DFT results

| compound | space group | system | method | mean outward shift of the defect site's first shell of neighbours [Å] | largest shift of a host atom [Å] |
|---|---|---|---|---|---|
| Hf3TiC2N2 | P4/mmm | neutral nitrogen antisite on the carbon site (next to 6 Hf), 32-atom host supercell | r2SCAN | 0.018 | 0.023 |